Calculated properties

amorphous SiO2 with 4.1×10¹⁴ OH/cm², 1,3-diisopropylimidazol-2-ylidene adsorbed, lateral cell area: 1.45 nm² / optB88-vdW//r2SCAN+rVV10 (remark: not checked against measurements; one patch of a glass that a learned potential made; the slab has a lower form) / energy change on adsorption of the intact molecule (negative if bound) -1.89 eV
amorphous InGaZnO4 generated with a cooling rate of 3 K/ps, In atom (bonded to 6 O at 2.08 to 2.41 Å), undefected host, quenched structure no. 5 / r2SCAN with semicore states (remark: such values missed their lab check, which had only other elements; a learned potential made the glass) / ¹¹⁵In nuclear quadrupole coupling constant (C_Q) 251 MHz
bare Si(100) slab with p(2×2) dimer buckling, C atom (in C2H5S; bonded to 3 H and C) of reacted EtSH (split into C2H5S (on Si) and H (on Si)), adsorbate coverage of 0.85 per nm² / r2SCAN ΔSCF on r2SCAN+rVV10 geometries (remark: not checked against measurements; other products may be lower) / E_b(C 1s) − E_b(1s of C bonded to 3 H and C in gaseous EtSH) -0.83 eV / initial-state part of the C 1s shift (relative to C bonded to 3 H and C in gaseous EtSH) 0.53 eV / final-state (screening) part of the C 1s shift (relative to C bonded to 3 H and C in gaseous EtSH) -1.36 eV
the gas-phase dissociative ionization e⁻ + GaH(OH)2 → GaH(OH) + OH⁺ + 2 e⁻ / CCSD(T)//ωB97X-D3(BJ) (remark: not checked against measurements) / thermodynamic energy threshold E_thr at 0 K 17.49 eV
(010) surface of YF3, reaction Y* + 3 F* + 2 Al(CH3)3(g) → Y vacancy + YF(CH3)2(g) + 2 AlF(CH3)2(g) at a top Y atom (originally bonded to 8 F), lateral cell area of 1.66 nm² / HSE06-D3(BJ)//r2SCAN+rVV10 (remark: r2SCAN+rVV10 missed its lab check on which materials etch) / overall energy of reaction per atom etched 7.17 eV
Si3N4 [P6_3/m], β-Si3N4-type phase, compressive loading in the [0001] direction, remaining stresses relaxed to zero / PBEsol (remark: past the first instability in r2SCAN) / compressive Cauchy stress at a compressive strain of 12% 80.5 GPa / compressive Cauchy stress at a compressive strain of 14% 99.5 GPa / compressive Cauchy stress at a compressive strain of 16% 121.0 GPa / compressive Cauchy stress at a compressive strain of 18% 144.9 GPa / compressive Cauchy stress at a compressive strain of 20% 172.7 GPa / compressive Cauchy stress at a compressive strain of 22% 198.5 GPa
gas-phase dissociative electron attachment e⁻ + SiMe2F(NHSiMe3) → SiMeF(NHSiMe3)⁻ + CH3 / ωB97M-V//ωB97X-D3(BJ) (remark: not checked against measurements) / thermodynamic energy threshold E_thr at 0 K 2.72 eV
decomposition of surface-bound CH3CCH to surface-bound CH3CC and hydrogen adatom on Mo(110) / r2SCAN+rVV10//rev-vdW-DF2 (remark: the same calculation in rev-vdW-DF2 missed its lab check) / activation energy from the adsorbed reactant 1.10 eV / transition-state energy relative to the gas-phase reactant -3.25 eV
fluorinated (-111) facet of m-HfO2 carrying 18.3 F per square nanometre, ligand transfer F* + HI → I* + HF, which hands I to a top Hf atom (originally bonded to 5 F and 3 O), lateral cell area of 1.31 nm² / rev-vdW-DF2//r2SCAN+rVV10 (remark: not checked against measurements; the starting site has a lower form; the surface is metastable, as it has a lower form) / adsorption energy of the reactant in the initial state, negative when bound -0.27 eV / ΔE_rxn (separated reactants → separated products) 0.65 eV / ΔE_rxn (separated reactants → adsorbed products, before desorption) 0.42 eV / product desorption energy 0.22 eV
polar o-phase of Hf0.5Zr0.5O2 (space group Pca2_1) doped with V at 12.5% of cation sites and charge-balanced by vacancies on 3.12% of cation sites, mechanically free, single Zr14Hf13V4O64 SQS, monodomain, long axis as 1, polarization as 3, sign of P taken from the fluorite reference / PBEsol (remark: not checked against measurements) / elastic stiffness C11 170 GPa / elastic stiffness C22 288 GPa / elastic stiffness C33 299 GPa / elastic stiffness C23 97 GPa / elastic stiffness C13 51 GPa / elastic stiffness C12 63 GPa
Ru(0001) surface with a 1/4 ML p(2×2) oxygen adlayer in hcp hollow sites, Ru atom (in C14H17Ru; bonded to 10 C) of the adsorbed product of the step Ru(EtCp)2 → C14H17Ru* + H* (Ru(EtCp)2 dissociates at a C-H bond of an ethyl's CH3), adsorbate coverage of 0.99 per nm² / r2SCAN+rVV10 (remark: the product may have lower forms) / Ru-C bond length (min) 2.16 angstrom / longest Ru–C bond 2.22 angstrom / perpendicular height above the outermost heavy atom of the adsorbate-free substrate 3.4 angstrom
the reaction SiCl3N(CH3)2* → SiCl2N(CH3)2* + Cl* on Ni/Si-terminated NiSi(111) / RPBE//rev-vdW-DF2 (remark: not checked against measurements) / energy change of the surface reaction, each species adsorbed on its own -1.66 eV
O3/hydroxylated bixbyite Y2O3(111), bridging OH density 3.1 nm⁻², molecular adsorption, coverage 0.52 nm⁻² / r2SCAN+rVV10 (remark: not checked against measurements; the gap nearly closes, so it's sensitive to the cell and method) / E_ad (negative values indicate attraction to the surface) -1.52 eV
single Al-for-Ti substitution 1.0 Å under the terminating Si plane of C54 TiSi2(111), lattice parameters a < b < c / RPBE on rescaled rev-vdW-DF2 geometries (remark: the same calculation in rev-vdW-DF2 missed its lab check on pure metals; the clean surface is partly reconstructed) / reaction energy ΔE for host + Al(s) → Al-substituted host + Ti(s) 1.80 eV / segregation energy E_seg with respect to the same type of site at a depth of 4.7 Å (negative if this site is favoured) -1.05 eV
bare (0001) surface of α-Al2O3, ordered monolayer of the alcohol C18H38O (R-OH → RO* + H*, R = octadecyl, H* on a surface anion), Γ = 2.56 molecules nm⁻², 1/cell / rev-vdW-DF2 (remark: not checked against measurements) / energy of reaction per attached molecule starting from the unfunctionalised substrate and the gas (negative if downhill) -3.13 eV / reaction energy per unit area relative to the uncoated surface and gas-phase molecules (negative = favorable) -8.0 eV/nm²
H-adatom-decorated Fe_W in isolated 1L 2H-WS2 / HSE06 (remark: may be a broken-symmetry spin state; such sites, shapes and spins missed their lab check) / total spin magnetization for charge state +1 2 Bohr magnetons
the aqueous cleavage of the Si-O bond of SiF3-OGe(OH)3 (a cluster model of SiGe's oxide) by HF, 3 further explicit waters, etchant at 1 mol/L, an alternative to the lowest path found, associative path / LC-ωPBE-D3(BJ)/SMD//B3LYP-D4 (remark: this method missed its lab check; the vibrations don't confirm a saddle) / Δ‡G at 25 °C (greatest increase from the reactants or any preceding local minimum) 35.0 kJ/mol
AlClF* → AlF* + Cl* on Al/Rh-terminated RhAl(110) / harmonic transition-state theory on RPBE//rev-vdW-DF2 / 200 °C forward rate constant, log10(k/s⁻¹) 9.3 / 300 °C forward rate constant, log10(k/s⁻¹) 10.0 / 400 °C forward rate constant, log10(k/s⁻¹) 10.4 / log10 of the backward rate constant in site⁻¹ s⁻¹ at 300 °C and unit coverages 11.3
clean W(110) surface, reaction C6H6N* + H2O → aniline + OH* at a full inhibitor layer of aniline (bound by aniline → C6H6N* + ½ H2; 2.0 per nm²), lateral cell area: 1.48 nm² / optB88-vdW//r2SCAN+rVV10 (remark: r2SCAN+rVV10 missed its lab check on layers' densities and losses; a higher saddle may lie on the way; includes a rearrangement of the surface; the saddle covers only part of the step; the top comes before the co-reactant splits) / E_TS − E_IS, with the adsorbed state as initial state (IS) 0.59 eV
Ag [Fm-3m], hop of a single Sn impurity into an adjacent Ag vacancy, 2.9 Å hop along (0, 0.5, 0.5) in fractional coordinates / r2SCAN + a wind-force scattering model (remark: this method missed its lab check) / K (= Z*_w·ρ, j ∥ jump direction, negative along the electron flow) -429 μΩ·cm
gas-phase silyl group transfer between Al(CH3)3 and Si2H6 producing Al(SiH3)(CH3)2 and SiH3CH3 / ωB97X-D3(BJ) / length of the reacting Al–C bond in the first reactant 1.96 angstrom / MBO(Al–C) for the reacting bond in the first reactant 1.05 / Hirshfeld partial charge on the Al atom of the first reactant 0.59 e / reactive silicon–silicon bond length in the second reactant 2.33 angstrom / order of the reacting silicon-silicon bond in the second reactant from Mayer analysis 0.95 / reaction-site Si charge in the second reactant from Hirshfeld population analysis 0.2 e
diamond-cubic Ge [Fd-3m], N on Ge's site, at the measured lattice, charge 0, Td symmetry, local vibrational mode: the only one, 3-fold degenerate / r2SCAN (remark: the cell may be too small; may depend on the cell's size and k-points) / ω_harm 359 cm-1 / harmonic frequency ω with nitrogen-15 substituted for the defect's nitrogen-14 atom 348 cm-1
La3Pt4Zn4 [Immm], r²SCAN geometry, a < b < c setting / HSE06 / mean Fermi velocity v_F 5.72 ×10⁵ m/s
amorphous mixed oxide of indium, gallium and zinc in the atomic proportions 1:4:1, O atom (neighbours Ga at 1.84 Å (which has 3 O), Ga at 1.84 Å (4 O), Ga at 2.06 Å (5 O); 2.89 Å from the defect) at an O vacancy (charge +1; the missing O was bonded to 1 In and 2 Ga; nearest metals Ga at 1.5 Å, Ga at 1.8 Å, In at 2.2 Å, Ga at 3.4 Å and In at 3.4 Å) / r2SCAN (remark: a learned potential made the glass; this form is never the stable one in HSE06) / atomic s spin population ρ_s in the PAW sphere 0.005 electrons / on-site p spin magnetisation within the PAW radius 0.046 electrons
bulk ScF3 [Pm-3m], etch reaction ScF3(s) + 3 CH4(g) → Sc(CH3)3(g) + 3 HF(g) / r2SCAN+rVV10 / overall energy of reaction per atom etched 11.91 eV
SiFI2* -> SiI2* + F* on RhSi(011) with the MnP structure, Si-terminated, in the b < a < c setting / harmonic transition-state theory on optB88-vdW//rev-vdW-DF2 (remark: the same calculation in rev-vdW-DF2 missed its lab check on barriers; a lower path, on which other bonds change too, may exist) / 200 °C forward rate constant, log10(k/s⁻¹) 6.7 / 300 °C forward rate constant, log10(k/s⁻¹) 7.7 / 400 °C forward rate constant, log10(k/s⁻¹) 8.4 / log10 of the backward rate constant in site⁻¹ s⁻¹ at 300 °C and unit coverages 3.6
an isolated pair of neutral Sr and Pb atoms, lowest electronic state found, relative to the separate atoms / scalar-relativistic r2SCAN (remark: not checked against measurements) / interatomic potential energy U(r) at r = 0.35 Å 10557.4 eV / interatomic potential energy U(r) at r = 0.4 Å 7286.8 eV / interatomic potential energy U(r) at r = 0.45 Å 5116.2 eV / interatomic potential energy U(r) at r = 0.5 Å 3655.8 eV / interatomic potential energy U(r) at r = 0.6 Å 2008.2 eV / interatomic potential energy U(r) at r = 0.7 Å 1185.9 eV
decomposition of surface-bound SiHF to surface-bound SiH and fluorine adatom on Ir(111) / r2SCAN+rVV10//rev-vdW-DF2 (remark: the same calculation in rev-vdW-DF2 missed its lab check) / activation energy from the adsorbed reactant 1.15 eV
the gas-phase ligand exchange IrCp(CO)2 + Al(CH3)3 → Ir(CH3)(CO)2 + Al(CH3)2Cp / transition-state theory with Eckart tunneling on ωB97M-V//ωB97X-D3(BJ) (remark: not checked against measurements; one step's saddle wasn't found in DFT) / log₁₀ of the second-order rate constant (cm³ molecule⁻¹ s⁻¹) in the infinite-pressure limit at 100 °C -32.0 / log₁₀ of the second-order rate constant (cm³ molecule⁻¹ s⁻¹) in the infinite-pressure limit at 200 °C -27.5 / log₁₀ of the second-order rate constant (cm³ molecule⁻¹ s⁻¹) in the infinite-pressure limit at 300 °C -25.3 / log₁₀ of the second-order rate constant (cm³ molecule⁻¹ s⁻¹) in the infinite-pressure limit at 400 °C -23.7
one H2O molecule on free-standing monolayer 1H-MoS2 with one Mo vacancy / HSE06-D3(BJ) on r2SCAN+rVV10 geometries (remark: r2SCAN+rVV10 missed its lab check on the few such cases measured) / E_ad at the equilibrium physisorption distance (negative means bound) -0.209 eV
W(111)/w-AlN(0001)/W(111) capacitor in short circuit, single-domain film of 8 cation layers, sharp interfaces, bcc W electrodes strained to the film lattice / r2SCAN+rVV10 (remark: not checked against measurements) / normal component of the zero-field polarization for the geometry of the film's central layers, measured from the centrosymmetric layered hexagonal structure 134.4 μC/cm2 / D at the film center 133.9 μC/cm2 / out-of-plane strain at the film center relative to bulk with the same in-plane lattice parameters -0.1 % / mean bulk cation–anion polar displacement along the out-of-plane direction 0.59 angstrom
unimolecular dissociation pathway TiF(NH2)⁻ → NH2⁻ + TiF in vacuum / ωB97M-V//ωB97X-D3(BJ) (remark: not checked against measurements) / dissociation energy D_0 4.03 eV